HSE06 run on alpha-GeTe (R3m), substitutional Mo on the Ge site (Mo_Ge) finished: r_min(Mo–Te), charge state q = +1 = 2.82 angstrom, Mo off-site displacement, q = +1 = 0.31 angstrom, r_min(Mo–Te), charge state q = 0 = 2.85 angstrom, Mo off-site displacement, q = 0 = 0.27 angstrom